{"formula": "CuCaP2", "case": "slab cut parallel to the (100) plane, ~10 Å thick, indexed on the ordered crystal's axes", "xc": "r²SCAN", "work function Φ [eV]": 3.87}
{"formula": "Cu2MoTi5", "sg": "#139", "case": "(100) surface plane, film thickness 11.1 Å", "xc": "LDA", "work function Φ [eV]": 4.32}
{"formula": "Ga4Rh2IrSr", "sg": "#166", "case": "(10-10) surface plane, film thickness 6.1 Å", "xc": "vdW-DF3-opt1", "work function Φ [eV]": 4.05}
{"formula": "MnCo4Ni4", "case": "(100) film, about 11 Å thick (on the ordered crystal's own axes)", "xc": "HSE06", "remark": "doubtful", "work function Φ [eV]": 3.96}
{"formula": "InAu4", "sg": "#87", "case": "(100) surface plane, film thickness 13.2 Å", "xc": "HSE06", "remark": "doubtful: the cells may differ in a second way, such as a distortion that only some of them made, so their differences needn't come from the stated change", "work function Φ [eV]": 4.49}
{"formula": "MoPt5", "case": "(010) film, about 12 Å thick, with Au for the outermost Pt", "xc": "v2-sregTM", "work function Φ [eV]": 5.20}
{"formula": "Zn2MgSr", "sg": "#166", "case": "(11-20) surface plane, film thickness 4.6 Å", "xc": "r²SCAN", "work function Φ [eV]": 3.36}
{"formula": "Ti3Ni", "sg": "Cmcm", "case": "(001) surface, 8.2 Å film", "xc": "PBEsol", "work function Φ [eV]": 4.04}
{"formula": "Ni4Pd3Co2", "sg": "#12", "case": "(110) surface plane, film thickness 10.2 Å", "xc": "LDA", "work function Φ [eV]": 4.81}
{"formula": "Ca4S3", "sg": "#166", "case": "(11-20) surface plane, film thickness 9.9 Å", "xc": "r2SCAN+D3(BJ)-ATM", "work function Φ [eV]": 2.38}
{"formula": "stannite HgCu2GeS4", "sg": "#121", "case": "(100) surface plane, film thickness 10.9 Å", "xc": "r²SCAN", "work function Φ [eV]": 6.17}
{"formula": "CuBaSi", "sg": "#129", "case": "(100) surface plane, film thickness 10.4 Å", "xc": "HSE06", "work function Φ [eV]": 2.74}
{"formula": "Rh3ScY2", "case": "slab cut parallel to the (010) plane, ≈14-Å-thick layer, film plane {110} in the underlying cubic frame", "xc": "PBEsol", "work function Φ [eV]": 3.48}
{"formula": "MgYAl", "sg": "P63/mmc", "case": "(10-10) surface, 4.4 Å film", "xc": "SOGGA", "work function Φ [eV]": 3.07}
{"formula": "BiCuBaAs", "sg": "#129", "case": "(100) surface plane, film thickness 4.4 Å", "xc": "PBEsol", "remark": "doubtful", "work function Φ [eV]": 4.03}
{"formula": "Al2CuAu6", "sg": "#69", "case": "(010) surface plane, film thickness 11.2 Å", "xc": "HSEsol", "work function Φ [eV]": 4.69}
{"formula": "Pd3Au4Cu", "sg": "C2/m", "case": "(010) surface, 8.0 Å film", "xc": "LDA", "remark": "doubtful: the k-mesh, or the interpolation on it, may be too coarse", "work function Φ [eV]": 5.51}
{"formula": "InBa4O", "sg": "#88", "case": "(001) surface plane, film thickness 4.5 Å", "xc": "r2SCAN+rVV10", "work function Φ [eV]": 2.20}
{"formula": "NbPtCu", "sg": "P-6m2", "case": "(11-20) surface, 6.5 Å film", "xc": "BEEF-vdW", "work function Φ [eV]": 4.93}
{"formula": "Mg3Ba", "sg": "#194", "case": "(10-11) surface plane, film thickness 8.2 Å", "xc": "optPBE-vdW", "work function Φ [eV]": 3.07}
{"formula": "alpha2-AlTi3", "case": "(10-10) surface plane, film thickness 14.8 Å", "xc": "LAK", "work function Φ [eV]": 3.57}
{"formula": "Al2Ru", "sg": "#139", "case": "(001) surface plane, film thickness 16.8 Å", "xc": "AM05", "work function Φ [eV]": 2.78}
{"formula": "CoFe2Mn", "case": "slab cut parallel to the (11-20) plane, thickness of about 7 Å, with substitution of the outermost Mn by Re", "xc": "PBEsol", "remark": "doubtful", "work function Φ [eV]": 4.34}
{"formula": "BiNiTe", "sg": "#156", "case": "(11-20) surface plane, film thickness 12.0 Å", "xc": "r2SCAN+rVV10", "work function Φ [eV]": 4.68}
{"formula": "Zr5Se4", "sg": "#87", "case": "(001) surface plane, film thickness 7.2 Å", "xc": "PBEsol", "work function Φ [eV]": 3.41}
{"formula": "Ir2CaSiGe", "sg": "#129", "case": "(100) surface plane, film thickness 8.3 Å", "xc": "r2SCAN-L", "work function Φ [eV]": 4.06}
{"formula": "Al2Pd8Hf", "sg": "#71", "case": "(010) surface plane, film thickness 10.3 Å", "xc": "r²SCAN", "work function Φ [eV]": 4.52}
{"formula": "Al5Pd2Ba", "sg": "#71", "case": "(010) surface plane, film thickness 14.6 Å", "xc": "r2SCAN+SOC", "work function Φ [eV]": 3.39}
{"formula": "Ga5AgMg4", "sg": "#123", "case": "(101) surface plane, film thickness 11.9 Å", "xc": "r²SCAN", "remark": "doubtful: the cells may differ in a second way, such as a distortion that only some of them made, so their differences needn't come from the stated change", "work function Φ [eV]": 3.77}
{"formula": "FeMn2B2", "sg": "#127", "case": "(101) surface plane, film thickness 6.4 Å", "xc": "HSE06", "remark": "doubtful", "work function Φ [eV]": 4.23}
{"formula": "NiTa8", "sg": "#139", "case": "(110) surface plane, film thickness 13.5 Å", "xc": "WC", "work function Φ [eV]": 4.45}
{"formula": "Ta2W2MoS10", "case": "neutral Ta-on-W antisite (site 1 of 2) in a sheet, 30-atom cell", "xc": "PBEsol", "work function Φ [eV]": 5.82}